Computed values

Task: estimate the HSE result for a film, in (100) orientation, of InAl2P2As (roughly 8 angstroms thick, using the ordered phase's crystallographic axes).
Answer: electron affinity 4.00 eV

Task: estimate the GGA-PBEsol result for Ti substituting for Pt (next to 6 Te) in mitrofanovite Pt3Te4 (substituted fraction x = 1/12).
Answer: density of states within about 0.4 eV of the Fermi level 0.441 states/eV per atom, spin polarisation near the Fermi level 4.70 %, net spin moment of the cell 0.303 μB and largest spin moment on one atom 0.267 μB

Task: estimate the vdW-DF3-opt2 result for a film, in (11-20) orientation, of ScTlGeCl6 (~10 Å thick, indexed on the ordered crystal's axes, outermost Cl replaced by F).
Answer: ionization energy 6.65 eV

Q: What does MEAM (force field) give for PtNi2 [I4_1/amd]?
A: The volume is 12.3 Å³/atom.

Task: estimate the optB88-vdW result for a neutral Ga-on-Al antisite (site 3 of 3) in Ba2Ga3Al4Ge [P-4m2] (40-atom cell).
Answer: density of states within about 0.4 eV of the Fermi level 0.270 states/eV per atom

Task: estimate the WC result for Ba2ScBiO6 [R-3].
Answer: computed gap between filled and empty levels 1.749 eV

Task: estimate the rev-vdW-DF2 result for In6AlGaSe6S2 [P1].
Answer: energy of formation -0.55 eV/atom

Task: estimate the HISS result for a film, in (100) orientation, of Ca2Cu2Ga (roughly 8 Å in thickness, outermost Ca sites occupied by Cd).
Answer: work function 4.42 eV

Task: estimate the HSE result for a neutral O interstitial in Ti9VSi6 [P312] (32-atom cell).
Answer: density of states within about 0.4 eV of the Fermi level 0.398 states/eV per atom

Q: What does HISS give for Au substituting for Ag in Y2AgSn [P4/mmm] (1 in 8)?
A: The density of states within about 0.4 eV of the Fermi level is 0.558 states/eV per atom.

Task: estimate the HSE result for a neutral Ni-on-Pd antisite in PdNi2S4 [I4_1/amd] (28-atom supercell, elemental reference states) (remark: doubtful: it includes the strain energy of another functional's geometry).
Answer: defect formation energy 0.05 eV

Q: What does MACE-MPA-0 (machine-learned potential) give for a neutral Ge interstitial in BaGeOsO6 [P312] (27-atom cell, from the pure elements)?
A: The defect formation energy is -0.89 eV.

Task: estimate the LDA+U result for a neutral O vacancy (site 3 of 4) in MgNiP2O7 [C2] (33-atom simulation cell).
Answer: computed gap between filled and empty levels 1.884 eV

Q: What does PET-OMAD-S (machine-learned potential) give for the (0 1 0) surface of Ga3NAsSb [Cm] (7.6 Å thick layer)?
A: The surface energy is 0.44 J/m2.

Task: estimate the DFT-LDA result for a 2D slab of Sn3Se2S4.
Answer: energy of formation -0.38 eV/atom

Task: estimate the SOGGA result for Ti3Ru2Rh [P4/mmm].
Answer: volume 14.1 Å³/atom